Compound & Space group & Case & Method & Formation energy [eV per atom] \\
\hline
L12 Mn3Ir & Pm-3m & - & r²SCAN & -0.36 \\
Nb-Mn-Ni-Be compound Nb₄Mn₆NiBe & P-3m1 & - & PBEsol & -0.20 \\
Th5AsP3 & Cm & - & HSE06 & -1.46 \\
barium gold gallium selenide (BaAuGaSe₃) & Fdd2 & - & r²SCAN & -1.17 \\
Co1 H1 O2 & R3m & - & r2SCAN+rVV10 & -1.29 \\
copper indium phosphide (Cu₆InP₃) & P4/nmm & - & r2SCAN+rVV10 & -0.09 \\
Ca1 Cu3 O12 Sn1 Tc3 & R-3 & - & r2SCAN+U & -1.69 \\
Cr-Fe-Ni-Al compound CrFe₃NiAl₅ & P4mm & - & r²SCAN & -0.28 \\
Mo1 O1 S3 Sr2 & P2₁ & - & r²SCAN & -2.00 \\
cobalt tantalum oxide (CoTa₂O₇) & P-1 & - & r2SCAN+U+rVV10 & -2.44 \\
Be2 N2 O1 Si1 & C2 & - & r²SCAN & -1.90 \\
BaInBi & P3m1 & - & r2SCAN+rVV10 & -0.77 \\
F6 H1 Na1 Ti1 & C2/c & - & HSEsol & -3.03 \\
copper chromium oxide (Cu₂CrO₅) & I4₁/a & - & r2SCAN+U & -1.16 \\
ZnPtO2 & Pmna & - & r²SCAN & -1.02 \\
NaFe6P4 & P-6m2 & - & r²SCAN & -0.31 \\
Cr2GaGe & P4/mmm & - & r²SCAN & 0.02 \\
ScMo & P4/nmm & - & r²SCAN & 0.02 \\
ruthenium silver arsenide (Ru₂Ag₃As₅) & I4/mmm & - & r2SCAN+rVV10 & 0.04 \\
lanthanum nickel arsenide (La₅Ni₂As) & I4/mcm & - & r²SCAN & -0.54 \\
barium silver zinc oxide (BaAgZnO₃) & P1 & - & r²SCAN & -1.51 \\
titanium germanide (Ti₃Ge) & Fm-3m & - & r²SCAN & -0.32 \\
Nb-In-Sn compound NbInSn & Cmce & - & r²SCAN & -0.08 \\
iron zinc nitride (Fe₅ZnN₂) & Cmmm & - & r²SCAN & -0.04 \\
magnesium zirconium oxide (Mg₃ZrO₅) & Pc & - & r²SCAN & -3.19 \\
Ba3RuP3 & P-1 & - & r²SCAN & -1.10 \\
strontium zinc titanium nitride (Sr₂Zn₂TiN₄) & P-1 & - & r²SCAN & -0.94 \\
TiAsTe & Immm & - & r2SCAN+rVV10 & -0.79 \\
sodium ruthenium aluminum hydride (NaRuAlH₆) & F-43m & - & r²SCAN & -0.15 \\
lanthanum oxide (La₄O₅) & I4/m & - & r²SCAN & -3.20 \\
platinum aluminum germanide (PtAl₄Ge) & I4₁/amd & NSP calculation & r²SCAN & -0.53 \\
La2 O12 S2 Te2 & P-1 & - & r2SCAN+rVV10 & -2.13 \\